Ag8InAl7O16 (No. 1) by r2SCANh -> ΔHf -1.98 eV atom⁻¹